We ran HSE06 on r2SCAN geometries on B on Si's site at the Si core of the Frank partial of vacancy type in SiC in P63mc (4H polytype, Burgers vector 1/4[0001], line along ⟨11-20⟩, fault plane (0001), lowest core structure found, one defect per 12.3 Å of line) (remark: the same calculation in r2SCAN missed its lab check in Si) and found that its E<sub>b</sub> to the dislocation (E<sub>b</sub> > 0 attractive), E<sub>F</sub> at midgap, q<sub>core</sub> = +1, q<sub>bulk</sub> = -1 is 1.30 eV, its binding energy to the dislocation in charge state 0 (positive = attractive) is 2.71 eV and its binding energy to the dislocation in charge state -1 (positive = attractive) is 1.00 eV.
We ran RPBE//r2SCAN+rVV10 on the etch step (*Ge)2(*GeI)GeI + Br(g) → (*Ge)2GeIBr + *GeI• (Br• breaking the Ge-Ge dimer bond) on Ge(100)-(2×1), with one I on each dimer atom (1.28 nm² cell) (remark: not checked against measurements; a ligand bridges two atoms, which the equation doesn't show; its electronic state is in doubt; without the halogen atom's spin-orbit coupling) and found that its reaction energy referenced to the separated reactants is 0.19 eV.
When tetragonal SiO<sub>2</sub> in #92 (low-cristobalite structure, sheared along [100] on the (011) plane, other five stress components relaxed) is calculated with PBEsol, the τ<sub>true</sub> at shear strain γ = 42% is 13.7 GPa, the τ<sub>true</sub> at shear strain γ = 45.5% is 15.2 GPa and the τ<sub>true</sub> at shear strain γ = 47.2% is 15.8 GPa.
We ran r²SCAN on Zn on Ga's site with added H near the interface of Al2O3 on cation-terminated In0.5Ga0.5As(001) (3.4 Å inside In<sub>0.5</sub>Ga<sub>0.5</sub>As from interface 1, the cation-terminated top In<sub>0.5</sub>Ga<sub>0.5</sub>As (001) surface capped by Al<sub>2</sub>O<sub>3</sub>) (remark: one site in one model; not checked against measurements) and found that its hydrogen binding energy relative to the interstitial 7.3 Å inside In<sub>0.5</sub>Ga<sub>0.5</sub>As, with the Fermi level at the valence band maximum of In<sub>0.5</sub>Ga<sub>0.5</sub>As (positive if bound) is 0.72 eV, its H binding energy, interstitial reference 7.3 Å into the In<sub>0.5</sub>Ga<sub>0.5</sub>As (positive = bound), E<sub>F</sub> at the In<sub>0.5</sub>Ga<sub>0.5</sub>As midgap is 0.72 eV and its H trapping energy relative to the H interstitial 7.3 Å into In<sub>0.5</sub>Ga<sub>0.5</sub>As (positive = bound), E<sub>F</sub> = E<sub>C</sub> of In<sub>0.5</sub>Ga<sub>0.5</sub>As is 0.72 eV.
When the Mg<sub>Zr</sub>–Nb<sub>Zr</sub> complex in monoclinic ZrO<sub>2</sub> in #14 (q = -2, S = 1/2, approximately C1 symmetry) is calculated with r2SCAN on HSE06 geometries, the N↑ − N↓ summed over all Mg atoms is 0.00 electrons, the N↑ − N↓ summed over all Nb atoms is 0.72 electrons, the N↑ − N↓ summed over all O atoms is 0.19 electrons and the N↑ − N↓ summed over all Zr atoms is 0.09 electrons.
When an In atom (bonded to 6 O; 3.59 Å from the defect) at an O vacancy with one H 2.9 Å away (charge -1; as H on metal; the missing O was bonded to 2 In, 1 Ga and 1 Zn; the metals nearest to the vacant site are In at 1.4 Å, Ga at 1.7 Å, In at 2.5 Å, Zn at 2.5 Å and In at 3.6 Å) in amorphous In-Ga-Zn-O (In:Ga:Zn = 3:1:1) is calculated with HSE06 on r2SCAN geometries (remark: such values missed their lab check, which had only other elements; a learned potential made the glass; metals trap two of the electrons, and in HSE06 such forms are almost never as stable as charge +1), the ¹¹⁵In NMR quadrupolar coupling parameter C_Q is 100 MHz.
We ran HSE06 on interstitial Mn diffusion in rhombohedral perovskite LaAlO<sub>3</sub> (path: the lowest for long-range travel along one line, charge 0) (remark: rough, as the host's stress is far from linear; a rival form or path lies close; the supercell may bias an open shell's anisotropy; not checked against measurements) and found that its dE_m/dε for in-plane biaxial strain, (001) plane (ε > 0 in tension) is -229 meV/%, its lower limit over orientations of the slope of hopping barrier versus tensile strain, uniaxial loading along [100] is -240 meV/% and its max. dE_m/dε over orientations (uniaxial stress ∥ [100], tensile ε > 0) is 44 meV/%.
We ran rev-vdW-DF2 on the reaction Rh(CH3C(O)CHC(CH2)O)(cod)* → Rh(cod)* + CH3C(O)CHC(CH2)O* on Rh(100) (cod: 1,5-cyclooctadiene) (remark: this method missed its lab check; a bond is so stretched that an adsorbate may be little more than its pieces; the saddle has no imaginary mode on a rigid slab; the barrier may be too low, as DFT didn't follow the whole path) and found that its E<sub>a</sub> from the adsorbed reactant is 0.41 eV.